Calculated properties

1. Ni7Au2 (P-62m): DFT-r2SCAN density of states within about 0.2 eV of the Fermi level 1.132 states/eV per atom, spin polarisation near the Fermi level -72.24 %, elastic constant C11 140.1 GPa, elastic constant C12 270.0 GPa, elastic constant C13 114.6 GPa, elastic constant C33 306.3 GPa
2. UFe3B2 (P6/mmm), biaxially strained by +4.5% in the (0001) plane, cell otherwise fixed: PBEsol+SOC density of states within about 0.2 eV of the Fermi level 0.882 states/eV per atom, energy relative to the unstrained cell 75.99 meV/atom, mean in-plane stress, positive in tension 23.52 GPa
3. ZrTa2Se4Te2 (P3m1): r²SCAN-L density of states within about 0.2 eV of the Fermi level 0.587 states/eV per atom
4. AgRu7 (Fm-3m): DFT (LDA) (remark: doubtful) density of states within about 0.2 eV of the Fermi level 1.262 states/eV per atom
5. TiNi3Au2 (Cmmm): DFT (LDA) density of states within about 0.2 eV of the Fermi level 0.557 states/eV per atom
6. ordered Hf0.5Zr0.5Fe2 (F-43m): DFT-HSE06 density of states within about 0.2 eV of the Fermi level 0.278 states/eV per atom, spin polarisation near the Fermi level 76.62 %, largest spin moment on one atom 2.937 μB
7. W2PtAl3 (R-3m), on the lattice of Ta2PtAl3: TASK density of states within about 0.2 eV of the Fermi level 0.400 states/eV per atom
8. RuMo5Cu2 (P-6m2), constrained to the RuCo5Cu2 lattice: DFT-r2SCAN density of states within about 0.2 eV of the Fermi level 0.923 states/eV per atom
9. Fe3Zn (Immm): optPBE-vdW density of states within about 0.2 eV of the Fermi level 0.756 states/eV per atom, mean Fermi velocity 2.886 10⁵ m/s, spin polarisation near the Fermi level -17.46 %, largest spin moment on one atom 2.337 μB, energy relative to the Fm-3m structure -19.52 meV/atom
10. PtCuAsO (P4/nmm): DFT-r2SCAN (remark: doubtful) density of states within about 0.2 eV of the Fermi level 0.452 states/eV per atom
11. Y2Ga2Ge2N (I4/mmm), under 2.5 GPa pressure: DFT-PBEsol density of states within about 0.2 eV of the Fermi level 0.413 states/eV per atom
12. AuAg6 (R-3m), under 2.5 GPa pressure: OFR2 density of states within about 0.2 eV of the Fermi level 0.271 states/eV per atom